product complex for the gas-phase silylation reaction TiF₄ + SiH₂Cl₂ → Ti(SiHCl₂)F₃ + HF, singlet by PBE0-D3(BJ)//ωB97X-D3(BJ) (remark: not checked against measurements) => relative enthalpy at 298 K (vs. separated reactants) 147.8 kJ/mol
precursor complex of the gas-phase HCl + Si(O)(OSiH₃)₂ reaction yielding SiCl(OH)(OSiH₃)₂, singlet; second reactant: a molecular model of a silanone, which is an Si=O; surface modeled: silica by r2SCAN-D4//ωB97X-D3(BJ) (remark: not checked against measurements) => relative enthalpy at 298 K (vs. separated reactants) -43.9 kJ/mol
product complex of the gas-phase reaction Al(CH3CH(CH3)O)(CH3)2 + SiF(OSiH3)3 → Al(CH3)2F + Si(OSiH3)3(OCH(CH3)2), singlet; second reactant: a molecular model of a fluoride; surface modeled: silica by PBE0-D3(BJ)//ωB97X-D3(BJ) (remark: not checked against measurements) => relative enthalpy at 298 K (vs. separated reactants) -125.9 kJ/mol
the reactant complex of the gas-phase insertion MoCl4 + SiH2 → Mo(SiH2Cl)Cl3, triplet by ωB97M-V//ωB97X-D3(BJ) (remark: not checked against measurements) => relative enthalpy at 298 K (vs. separated reactants) -99.6 kJ/mol
the reactant complex of the gas-phase abstraction MoF6 + SiCl3 → MoF5 + SiCl3F, doublet by ωB97M-V//ωB97X-D3(BJ) (remark: not checked against measurements) => relative enthalpy at 298 K (vs. separated reactants) -5.9 kJ/mol
pre-reaction complex for the gas-phase reaction MoOF₄ + Si(OH)₂(OSiH₃)₂ → MoO(OSi(OH)(OSiH₃)₂)F₃ + HF, singlet; second reactant: a molecular model of a geminal silanol; surface modeled: silica by ωB97M-V//ωB97X-D3(BJ) (remark: not checked against measurements) => relative enthalpy at 298 K (vs. separated reactants) -76.0 kJ/mol
reactant complex of the gas-phase ligand exchange Ir(MeCp)(cod) + AlH3 → IrH(cod) + AlH2(MeCp), singlet; cod: 1,5-cyclooctadiene by PBE0-D3(BJ)//ωB97X-D3(BJ) (remark: not checked against measurements) => relative enthalpy at 298 K (vs. separated reactants) -71.0 kJ/mol
intermediate of the gas-phase ligand exchange Ir(acac)(cod) + AlH3 → IrH(cod) + AlH2(acac), singlet, with both the old and the new bonds; acac: acetylacetonate, cod: 1,5-cyclooctadiene by PW6B95-D3(BJ)//ωB97X-D3(BJ) (remark: not checked against measurements) => relative enthalpy at 298 K (vs. separated reactants) -167.7 kJ/mol
the reactant complex of the gas-phase ligand exchange AlCl3 + Si2H6 → AlHCl2 + SiH3SiH2Cl, singlet by PBE0-D3(BJ)//ωB97X-D3(BJ) (remark: not checked against measurements) => relative enthalpy at 298 K (vs. separated reactants) -35.8 kJ/mol
reactant complex of the gas-phase abstraction Ir(acac)(cod) + H → Ir(CH3C(O)CHC(CH2)O)(cod) + H2, doublet; acac: acetylacetonate, cod: 1,5-cyclooctadiene by ωB97M-V//ωB97X-D3(BJ) (remark: not checked against measurements) => relative enthalpy at 298 K (vs. separated reactants) -130.2 kJ/mol
the product complex of the gas-phase ligand exchange SiH3N(CH3)2 + Zn(C2H5)2 → SiH2(CH2CH3)(N(CH3)2) + ZnH(C2H5), singlet by PW6B95-D3(BJ)//ωB97X-D3(BJ) (remark: not checked against measurements) => relative enthalpy at 298 K (vs. separated reactants) -65.2 kJ/mol
the reactant complex of the gas-phase reaction CoCp(CO) + Si(OH)(NH2)3 → CoH(OSi(NH2)3)Cp(CO), triplet; second reactant: a molecular model of a silanol on nitride; surface modeled: silicon nitride by r2SCAN-D4//ωB97X-D3(BJ) (remark: not checked against measurements) => relative enthalpy at 298 K (vs. separated reactants) -67.3 kJ/mol
prereaction complex for gas-phase formation of Al(C₂H₅)₂(HCOO) and C₂H₆ from Al(C₂H₅)₃ and HCOOH by protonolysis, singlet by PW6B95-D3(BJ)//ωB97X-D3(BJ) (remark: not checked against measurements) => relative enthalpy at 298 K (vs. separated reactants) -80.1 kJ/mol
reactant-side complex (gas-phase oxidative addition, PtCl₂(CO) + HI → PtHCl₂I(CO)), singlet by ωB97M-V//ωB97X-D3(BJ) (remark: not checked against measurements) => relative enthalpy at 298 K (vs. separated reactants) -101.3 kJ/mol
precursor complex in the gas-phase formation of Si(CH₃)₃(OOSi(OSiH₃)₃) and CH₃OH from Si(CH₃)₃(OCH₃) and Si(OOH)(OSiH₃)₃, singlet; second reactant: a molecular model of a hydroperoxide; surface modeled: silica by PBE0-D3(BJ)//ωB97X-D3(BJ) (remark: not checked against measurements) => relative enthalpy at 298 K (vs. separated reactants) -47.7 kJ/mol
the product complex of the gas-phase ligand exchange WCl5 + AlI3 → WCl4I + AlClI2, doublet by PBE0-D3(BJ)//ωB97X-D3(BJ) (remark: not checked against measurements; strong spin-orbit coupling is left out) => relative enthalpy at 298 K (vs. separated reactants) -118.3 kJ/mol
intermediate in the gas-phase ligand-exchange reaction WF₆ + BH₃ → WHF₅ + BH₂F, singlet, with both the old and the new bonds by PW6B95-D3(BJ)//ωB97X-D3(BJ) (remark: not checked against measurements) => relative enthalpy at 298 K (vs. separated reactants) -25.4 kJ/mol
an intermediate of the gas-phase oxidative addition Ru(C6H6) + H2 → RuH2(C6H6), triplet, with both the old and the new bonds by ωB97M-V//ωB97X-D3(BJ) (ωB97X-V for some structures) (remark: not checked against measurements) => relative enthalpy at 298 K (vs. separated reactants) -75.7 kJ/mol
product complex of the gas-phase protolysis Rh(Me-amd)(CO)2 + HCl → RhCl(CO)2 + HMe-amd, singlet; HMe-amd: N,N'-dimethylacetamidine, Me-amd: N,N'-dimethylacetamidinate by PBE0-D3(BJ)//ωB97X-D3(BJ) (remark: not checked against measurements) => relative enthalpy at 298 K (vs. separated reactants) -135.1 kJ/mol
prereaction complex for gas-phase formation of Sn(CH₃O)Cl₃ and HCl from SnCl₄ and CH₃OH by protonolysis, singlet by PW6B95-D3(BJ)//ωB97X-D3(BJ) (remark: not checked against measurements) => relative enthalpy at 298 K (vs. separated reactants) -35.5 kJ/mol
the reactant complex of the gas-phase reaction Al(CH3CH(CH3)O)(CH3)2 + SiF(OH)(OSiH3)2 → Al(OSiF(OSiH3)2)(CH3CH(CH3)O)(CH3) + CH4, singlet; second reactant: a molecular model of a silanol beside a fluoride; surface modeled: silica by ωB97M-V//ωB97X-D3(BJ) (remark: not checked against measurements) => relative enthalpy at 298 K (vs. separated reactants) -94.1 kJ/mol
reactant complex of the gas-phase reaction Si(CH3)3(NHSi(CH3)3) + Si(O)(OSiH3)3 → Si(CH2)(CH3)2(NHSi(CH3)3) + Si(OH)(OSiH3)3, doublet; second reactant: a molecular model of a non-bridging oxygen, which is an Si-O radical; surface modeled: silica by PBE0-D3(BJ)//ωB97X-D3(BJ) (remark: not checked against measurements) => relative enthalpy at 298 K (vs. separated reactants) -71.1 kJ/mol
prereaction complex for gas-phase formation of Nb(CH₃O)Cl₄ and HCl from NbCl₅ and CH₃OH by protonolysis, singlet by ωB97M-V//ωB97X-D3(BJ) (remark: not checked against measurements) => relative enthalpy at 298 K (vs. separated reactants) -81.0 kJ/mol
the reactant complex of the gas-phase ligand exchange MoBr4 + SiH2Cl2 → MoBr3Cl + SiH2BrCl, triplet by PBE0-D3(BJ)//ωB97X-D3(BJ) (remark: not checked against measurements) => relative enthalpy at 298 K (vs. separated reactants) -10.2 kJ/mol
reactant complex of the gas-phase abstraction Ru(EtCp)(dmpd) + OH → Ru(CH3C(CH2)CHC(CH2)CH2)(EtCp) + H2O, doublet; dmpd: 2,4-dimethylpentadienyl by r2SCAN-D4//ωB97X-D3(BJ) (remark: not checked against measurements) => relative enthalpy at 298 K (vs. separated reactants) -129.2 kJ/mol
reactant complex of the gas-phase reaction Si(CH3)3(N(CH3)2) + Si(NH2)(OSiH3)3 → Si(CH3)3(NHSi(OSiH3)3) + HN(CH3)2, singlet; second reactant: a molecular model of an amino group on oxide; surface modeled: silicon oxynitride by PW6B95-D3(BJ)//ωB97X-D3(BJ) (remark: not checked against measurements) => relative enthalpy at 298 K (vs. separated reactants) -32.8 kJ/mol
product complex of the gas-phase oxygen transfer MoCl4 + N2O → MoOCl4 + N2, triplet by PW6B95-D3(BJ)//ωB97X-D3(BJ) (remark: not checked against measurements) => relative enthalpy at 298 K (vs. separated reactants) -151.3 kJ/mol
the reactant complex of the gas-phase abstraction InCl3 + CH3 → InCl2 + CH3Cl, doublet by PBE0-D3(BJ)//ωB97X-D3(BJ) (remark: not checked against measurements) => relative enthalpy at 298 K (vs. separated reactants) -43.1 kJ/mol
the product complex of the gas-phase reaction Ru(C2H5)Cp(CO)2 + Si(O)(OSiH3)3 → Ru(C2H4)Cp(CO)2 + Si(OH)(OSiH3)3, doublet; second reactant: a molecular model of a non-bridging oxygen, which is an Si-O radical; surface modeled: silica by PW6B95-D3(BJ)//ωB97X-D3(BJ) (remark: not checked against measurements) => relative enthalpy at 298 K (vs. separated reactants) -159.3 kJ/mol
intermediate in the gas-phase ligand-exchange reaction Rh(CH₂CHCH₂)₃ + AlH₃ → RhH(CH₂CHCH₂)₂ + AlH₂(CH₂CHCH₂), singlet, with both the old and the new bonds by ωB97M-V//ωB97X-D3(BJ) (remark: not checked against measurements) => relative enthalpy at 298 K (vs. separated reactants) -103.5 kJ/mol
reactant complex of the gas-phase reaction CH3C(O)OH + Si(O)(OSiH3)2 → Si(OH)(OSiH3)2(OC(O)(CH3)), singlet; second reactant: a molecular model of a silanone, which is an Si=O; surface modeled: silica by PBE0-D3(BJ)//ωB97X-D3(BJ) (remark: not checked against measurements) => relative enthalpy at 298 K (vs. separated reactants) -129.2 kJ/mol
product complex of the gas-phase silylation Ir(MeCp)(cod) + SiH4 → Ir(SiH3)(cod) + MeCpH, singlet; MeCpH: 1-methylcyclopentadiene, cod: 1,5-cyclooctadiene by r2SCAN-D4//ωB97X-D3(BJ) (remark: not checked against measurements) => relative enthalpy at 298 K (vs. separated reactants) -12.3 kJ/mol